Computed values

Task: estimate the r²SCAN result for SnPd$_2$Hf$_2$ (space group P4/mbm, tetragonal).
Answer: average QTAIM atomic volume of Hf 14.1 Å3, average QTAIM atomic volume of Pd 21.2 Å3 and average QTAIM atomic volume of Sn 24.0 Å3

Q: What does r²SCAN give for CuEuP (space group P6$_3$/mmc, hexagonal)?
A: The Fermi-level DOS projected onto Eu 5d orbitals (per eV per Eu atom) is 0.24, the Fermi-level DOS projected onto Eu 4f orbitals (per eV per Eu atom) is 0.84, the Fermi-level DOS projected onto Cu 3d orbitals (per eV per Cu atom) is 0.041 and the Fermi-level DOS projected onto P 3p orbitals (per eV per P atom) is 0.099.

Task: estimate the r²SCAN result for AlZn$_3$Au$_4$Ca$_2$ (space group P$\bar{4}$m2, tetragonal).
Answer: DOS(E$_F$) 0.43 per eV per atom

Task: estimate the r²SCAN result for Al$_2$ZnCu$_4$Sc (space group P4/mmm, tetragonal).
Answer: shear modulus μ 43.7 GPa, tensile modulus 117 GPa, Poisson's ratio 0.34, density 6.28 g/cc, inverse volume compressibility 120 GPa and A^U 4.6

Task: estimate the r²SCAN+rVV10 result for ZnBiCsSe$_3$ (space group P2$_1$/m, monoclinic).
Answer: occupied Zn 3d band center relative to the valence band maximum -6.35 eV, 4p-projected electron count per Se site in the occupied bands 4.9 and occupied Se 4p band center relative to the valence band maximum -1.79 eV

Task: estimate the r²SCAN result for SnPtCe (space group Pnma, orthorhombic).
Answer: average QTAIM atomic volume of Ce 21.0 Å3, average QTAIM atomic volume of Pt 26.9 Å3 and average QTAIM atomic volume of Sn 22.2 Å3

Q: What does r²SCAN+rVV10 give for ThNaCsI$_6$ (space group P$\bar{3}$1c, trigonal)?
A: The 5p-projected electron count per Cs site in the occupied bands is 6.0, the occupied Cs 5p band center relative to the valence band maximum is -6.98 eV, the 6d-projected electron count per Th site in the occupied bands is 2.2, the 5f-projected electron count per Th site in the occupied bands is 0.6, the occupied Th 5f band center relative to the valence band maximum is -0.57 eV and the 5p-projected electron count per I site in the occupied bands is 5.4.

Task: estimate the r²SCAN result for In$_5$Au$_2$Y$_4$ (space group P2/m, monoclinic).
Answer: stiffness coefficient c$_{46}$ 2.7 GPa

Q: What does r²SCAN give for ordered YSe$_{0.25}$S$_{0.75}$ (space group P6$_3$/mmc, hexagonal) (remark: metallic, and in good metals electrons carry most of the heat)?
A: The Pugh's ratio B/G is 1.95, the longitudinal sound velocity v$_L$ is 5.61 km s⁻¹, the transverse wave speed c$_T$ is 3.10 km s⁻¹, the average speed of sound is 3.45 km s⁻¹, the Debye characteristic temperature is 367 K and the theoretical minimum κ$_L$ is 0.84 W/(m K).

Task: estimate the r²SCAN result for Ir$_3$MnSc$_2$Si$_4$ (space group P$\bar{4}$m2, tetragonal).
Answer: average Bader charge of Sc 1.68 e, average Bader charge of Mn 0.51 e, average Bader charge of Ir -2.49 e and average Bader charge of Si 0.90 e

Task: estimate the r²SCAN result for Au2PbP2 (space group Cmcm).
Answer: average Bader charge of Au -0.30 e, average Bader charge of Pb 0.50 e and average Bader charge of P 0.05 e

Task: estimate the r²SCAN+rVV10 result for SnAcRbS$_4$ (space group P2$_1$/m, monoclinic).
Answer: d$_{NN}$(Sn–S) 2.36 Å, d$_{NN}$(Ac–S) 3.02 Å and d$_{NN}$(Rb–S) 3.32 Å

Q: What does r²SCAN give for Ni$_2$La$_2$SbP (space group P$\bar{6}$m2, hexagonal)?
A: The shear modulus μ is 40.4 GPa, the tensile modulus is 107 GPa, the Poisson's ratio is 0.32, the density is 7.01 g/cc, the inverse volume compressibility is 95.6 GPa and the A^U is 0.12.

Task: estimate the r²SCAN result for Au$_4$NiY$_5$ (space group P4/mmm, tetragonal).
Answer: d$_{NN}$(Y–Ni) 2.98 Å and d$_{NN}$(Y–Au) 3.09 Å

Task: estimate the r²SCAN result for Ba2Pd4Ge3As (space group P-4m2).
Answer: energy width ΔE of the hyperbolic window 0.00 eV and average interband dielectric loss factor ε″ over the 800–2500 nm band 36

Q: What does r²SCAN give for NbZnF$_6$ (space group C2/m, monoclinic)?
A: The J$_s$ is 0.10 T.